Simulation summary

The reaction SiH3CH3(g) → SiH2CH3* + H* (dissociative adsorption; SiH2CH3 goes to the Ge atom and H to the B atom) at the two atoms of one dimer (bare Ge and bare B) on clean Ge(001)-2×1 (2.56 nm² cell) was studied in HSE06-D3(BJ)//r2SCAN+rVV10 (remark: r2SCAN+rVV10 missed its lab check on barriers; a barrierless path may exist; a higher saddle may lie on the way; a lower path may exist; the saddle covers only a later part of the step; the saddle covers only part of the step; the saddle may be that of another motion), where its reverse activation barrier E_a(rev) equals 1.20 eV.
The reaction O-H* + HfCl4 → O-HfCl3* + HCl (first ligand exchange) on Si(111), with one OH on each top Si atom (1.15 nm² cell) was studied in RPBE//r2SCAN+rVV10 (remark: r2SCAN+rVV10 missed its lab check on barriers), where its reverse activation energy, taken as the largest rise from a minimum to a saddle point equals 0.38 eV.
Within r2SCAN, the Ge_2Si≡Ge• defect near the interface of SiO2 on unstrained Si0.25Ge0.75(001) (0.5 Å into the Si0.25Ge0.75 from interface 2, total charge 0, reaction: Ge-H + H2O → Ge-OH + H2) (remark: one path at one site in one model; the products have a lower arrangement; not checked against measurements) is found to have a backward barrier of 1.05 eV and an energy of reaction (final minus initial state) of 1.03 eV.
a near-interface Si dangling bond with three Si back-bonds at HfSiO4/Si(001) (0.5 Å into the Si from interface 2, the lower (001) face of Si against HfSiO4, total charge 0, reaction: Si• + H2O → Si-OH + H) was studied in r2SCAN+rVV10 (remark: one path at one site in one model; the released atom ends up bonded, not free; an end point may not be fully relaxed; more than one step, with one saddle converged; the path dips below its end; not checked against measurements), where its backward barrier equals 1.07 eV.
The reaction Si3H8(g) → Si2H5* + SiH3* (dissociative adsorption; Si2H5 goes to the Ge atom and SiH3 to the Sn atom) at the two atoms of one dimer (bare Ge and bare Sn) on Ge(001)-(2×1) with all other surface sites capped by H (2.56 nm² cell) was studied in RPBE//r2SCAN+rVV10 (remark: r2SCAN+rVV10 missed its lab check on barriers; one fragment hasn't reached its own site; other bonds change too), where its reverse activation barrier E_a(rev) equals 0.11 eV.
The reaction OH* + H2S → SH* + H2O (surface group's replacement) on wurtzite-phase ZnO(0001) ALD starting surface with 5.6 bridging hydroxyls (OH) per nm² (1.08 nm² cell) was studied in RPBE//r2SCAN+rVV10 (remark: not checked against measurements; a barrierless path may exist; a higher saddle may lie on the way; the polar slab has an unscreened field; the product isn't quite the equation's; the saddle covers only a later part of the step; the saddle covers only part of the step), where its reverse barrier height with respect to the products in their adsorbed state equals 0.48 eV.
Within rev-vdW-DF2//r2SCAN+rVV10, the reaction O-H* + Ti(NMe2)4 → O-Ti(NMe2)3* + HNMe2 (first ligand exchange) on GaN(0001):OH/H2O (3:1 over the surface Ga atoms) (1.05 nm² cell) (remark: r2SCAN+rVV10 missed its lab check on barriers; a higher saddle may lie on the way; other bonds change too; the polar slab has an unscreened field; the saddle covers only a later part of the step; the saddle covers only part of the step; the saddle may be that of another motion) is found to have a reverse barrier height with respect to the products in their adsorbed state of 0.39 eV.
Within RPBE//r2SCAN+rVV10, the reaction OH* + H2S → SH* + H2O (surface group's replacement) on amorphous InGaZnO4 with 6.9 OH per nm² (1.16 nm² cell) (remark: not checked against measurements; a higher saddle may lie on the way; one patch of a glass that a learned potential made; other bonds change too; the saddle covers only a later part of the step; the saddle covers only part of the step) is found to have a backward barrier, taken as the largest minimum-to-saddle rise of 0.91 eV.
The reaction OH* + CF3COOH → O2CCF3* + H2O (surface group's replacement) on hydroxylated MgO(111) with 13.1 bridging OH per nm² (0.91 nm² cell) was studied in HSE06-D3(BJ)//r2SCAN+rVV10 (remark: not checked against measurements; a barrierless path may exist; a higher saddle may lie on the way; a lower path may exist; the saddle covers only a later part of the step; the saddle covers only part of the step; the saddle may be that of another motion), where its reverse barrier relative to an intermediate state equals 1.00 eV.
Within r2SCAN+rVV10, the etch step *TiCl2 + *O + HF(g) + HF(g) → *TiCl2-F + *O-H + HF(g), where F is shared with Ti (HF splitting its H-F bond over TiCl2 and O, with a second HF as the proton's relay) on chlorinated rutile TiO2(110) (2.6 terminal Cl/nm², 2.6 bridging Cl/nm²) (at a site where one Ti atom starts bonded to O at 1.83, O at 1.84, O at 1.96, O at 2.01, Cl at 2.47, Cl at 2.50 Å, 1.15 nm² cell) (remark: not checked against measurements; a barrierless path may exist; a higher saddle may lie on the way; includes the strain of a crowded layer; other bonds change too; sensitive to the slab's thickness; the barrier may be largely the molecule's release from another site; the product isn't quite the equation's; the saddle covers only a later part of the step; the saddle covers only part of the step) is found to have an energy barrier of the back reaction from the adsorbed products of 1.45 eV.
Within rev-vdW-DF2//r2SCAN+rVV10, the ligand transfer F* + SiF2Cl2 → Cl* + SiF3Cl, which hands Cl to a top La atom (originally bonded to 9 F) on LaF3(0001) slab (1.33 nm² cell) (remark: r2SCAN+rVV10 missed its lab check on barriers; a higher saddle may lie on the way; other bonds change too; the saddle covers only part of the step) is found to have an energy barrier of the back reaction from the adsorbed products of 0.75 eV.
The etch step *NH2 + *NH → *N + NH3(g) (NH3 forming from NH2 and a neighbouring NH; once the site has reacted with 3 HBr) on pristine TiN(100) surface (1.16 nm² cell) was studied in r2SCAN+rVV10 (remark: not checked against measurements; a higher saddle may lie on the way; its electronic state is in doubt; the initial surface may have a lower form; the reference surface relaxed to a lower form; the saddle covers only a later part of the step; the saddle covers only part of the step), where its energy barrier of the back reaction from the adsorbed products equals 1.61 eV.